formula, space group, method, result
(10-10) Zr5AgIn3 surface, P63/mcm, DFT-r2SCAN, surface energy per unit area 1.43 J/m^2
SrCaSiO4, P21/c, DFT-HSE06, calculated direct band gap 6.42 eV
Sc5Hf5C2N8, R-3m, DFT-r2SCAN, B_0 238 GPa
ordered Ta0.5Nb0.5N, P63mc, DFT-r2SCAN, shear modulus 234 GPa; modulus of elasticity in tension 573 GPa